wurtzite beryllium sulfide [P6₃mc], biaxially strained by +2% in the (0001) plane; DD-RSH-CAM; calculated Eg^dir: 6.427 eV
HfTi₂Sr₃O₉ [P-3m1]; HISS; calculated Eg^dir: 4.823 eV
AlGaMgSeS₂Te [P1], biaxially strained by +1.6% in the (001) plane; r2SCAN; calculated Eg^dir: 2.597 eV
Al₂GaP₂As [P3m1], under 1 GPa pressure; HSE06; calculated Eg^dir: 2.596 eV